First-principles data

According to ωB97M-V/SMD//B3LYP-D4, the aqueous cleavage of the Si-Si bond of Si(OH)F-Si on an edge of a ten-atom cage cut from silicon and capped with H, as on a (100) face (a cluster model of silicon) by acid hydrolysis with H3O⁺ (3 further explicit waters, etchant at 1 mol/L, associative path) (remark: this method missed its lab check; in ωB97M-V/SMD it lies below a neighboring minimum, so is no barrier from that side; probably too high, as the hydronium must stay beside the bond) has a ΔG of TS2 vs. separated reactants (H transfer, 25 °C) of 93.8 kJ mol⁻¹ and a fourth transition-state free energy with respect to infinitely separated reactants (2 hydrogen transfers, 25 °C) of 108.7 kJ mol⁻¹.